Computed values

## a-InGaZnO$_4$, one H2 molecule, deepest energy well in a single cell, centered 2.01 Å from the closest atom of the undisturbed matrix, with a closest contact of 2.00 Å between H and Zn
rev-vdW-DF2 on r2SCAN+rVV10 geometries results
remark: not checked against measurements; a learned potential made the glass; for the intact gas, which may also react with the glass
dissolution energy (referenced to the free gas, negative if favorable): 0.13 eV

## Ti5Si3 (P63/mcm), Sn on Ti's site, the lowest of the inequivalent sites, rich limits set by the pure elements or spontaneous vacancies, ignoring other compounds
r2SCAN results
remark: not checked against measurements
dissolution energy of Sn from bulk Sn (Ti-rich): 2.18 eV
dissolution energy of Sn from bulk Sn (Si-rich): 0.88 eV

## zirconium(III) nitride (ZrN) (Fm$\bar{3}$m, No. 225), $\mathrm{Cl_{i}}$, most stable site, Cl takes a site of N and pushes that atom out, Cl next to 4 N and 6 Zr, host N displaced off the lattice sites, Cl taken from HCl with release of H2
r2SCAN results
remark: not checked against measurements; the small cell strains the interstitial, raising its energy
energy of solution ΔE$_{sol}$ (ZPE not included): 7.36 eV
ZPE-corrected solution energy: 7.38 eV

## Zr atom dissolved interstitially in amorphous TaN, initially placed in the largest voids and relaxed, averaged over sites
PBEsol on r2SCAN geometries results
remark: not checked against measurements; a learned potential made the glass
E$_{sol}$ vs. bulk Zr: -1.59 eV

## a-HfSiO$_4$, one H2O molecule, deepest energy well in a single cell, centered 2.5 Å from the closest atom of the undisturbed matrix, with a closest contact of 1.63 Å between H and O
r2SCAN on r2SCAN+rVV10 geometries results
remark: not checked against measurements; a learned potential made the glass; for the intact gas, which may also react with the glass
dissolution energy (referenced to the free gas, negative if favorable): -1.04 eV

## a-SiO$_2$, one NO molecule, deepest energy well in a single cell, centered 3.02 Å from the closest atom of the undisturbed matrix, with a closest contact of 2.86 Å between N and O
rev-vdW-DF2 on r2SCAN+rVV10 geometries results
remark: not checked against measurements; a learned potential made the glass; the search can miss sites where the gas takes an electron or reacts
dissolution energy (referenced to the free gas, negative if favorable): -0.29 eV

## Ti$_2$AlN (P6$_3$/mmc, No. 194), $\mathrm{Si_{i}}$
optB86b-vdW on r2SCAN geometries results
remark: not checked against measurements
impurity formation energy of Si with μ_Si = E$_{bulk}$(Si): 1.38 eV

## a-SiC:H with 42 at.% H (modeled as Si$_{40}$C$_{44}$H$_{60}$), one N2 molecule, deepest energy well in a single cell, centered 2.46 Å from the closest atom of the undisturbed matrix, with a closest contact of 2.40 Å between N and H
PBE0-D3(BJ) on r2SCAN+rVV10 geometries results
remark: not checked against measurements; the glass is a bond-switching model
dissolution energy (referenced to the free gas, negative if favorable): -0.17 eV

## extra copper atom in amorphous SiOₓ where x = 1.75, in charge state +1, E$_F$ = (E$_{VBM}$ + E$_{CBM}$)/2, averaged over the most favourable site per cell
r2SCAN+rVV10 on r2SCAN geometries results
remark: not checked against measurements; the glass is a bond-switching model
E$_{sol}$ vs. bulk Cu: 2.63 eV
solution energy relative to a free Cu atom: -1.50 eV

## titanium trialuminide (TiAl$_3$) (I4/mmm, No. 139), $\mathrm{C_{i}}$, most favorable position, C surrounded by 4 Al and 2 Ti atoms, supplied by CH$_4$ decomposition with H$_2$ evolution
r2SCAN+rVV10 on rescaled r2SCAN geometries results
remark: not checked against measurements
energy of solution ΔE$_{sol}$ (ZPE not included): 1.59 eV
solution energy including r2SCAN zero-point energy: 1.04 eV

## Al3Sc (Pm-3m), interstitial P, most stable site, P next to 5 Al and 4 Sc, host Al displaced off the lattice sites, P taken from P2 gas
RPBE on rescaled r2SCAN geometries results
remark: not checked against measurements
energy of solution ΔE$_{sol}$ (ZPE not included): 1.15 eV
solution energy including r2SCAN zero-point energy: 1.18 eV

## organosilicate glass (SiCOH) with CH2 as a quarter of its bridges (modelled as Si32C16O48H32), one HCl molecule, at one cell's lowest site, centred 2.99 Å from the nearest atom of the undisturbed glass, closest contact H to O 1.77 Å
rev-vdW-DF2 on r2SCAN+rVV10 geometries results
remark: not checked against measurements; the glass is a bond-switching model
dissolution energy (referenced to the free gas, negative if favorable): -0.54 eV

## an extra Zn atom in amorphous TiN, relaxed from the largest voids, mean over sites
PBEsol on r2SCAN geometries results
remark: not checked against measurements; a learned potential made the glass
E$_{sol}$ vs. bulk Zn: 1.17 eV

## amorphous C$_{96}$H$_{54}$ (a-C:H, [H] = 36 at.%), one Ar atom, deepest energy well in a single cell, centered 2.35 Å from the closest atom of the undisturbed matrix, with a closest contact of 2.44 Å between Ar and H
PBE0-D3(BJ) on r2SCAN+rVV10 geometries results
remark: not checked against measurements; the glass is a bond-switching model
dissolution energy (referenced to the free gas, negative if favorable): 0.32 eV

## Re atom dissolved interstitially in amorphous W$_2$N, initially placed in the largest voids and relaxed, averaged over sites
RPBE on r2SCAN geometries results
remark: not checked against measurements; a learned potential made the glass; the glass settled further at some sites
E$_{sol}$ vs. bulk Re: 1.00 eV

## cobalt disilicide (CoSi$_2$) (Fm$\bar{3}$m, No. 225), $\mathrm{Ag_{Co}}$
optB86b-vdW on r2SCAN geometries results
remark: not checked against measurements
dissolution energy of Ag with elemental bulk Ag and Co as reference states: 2.91 eV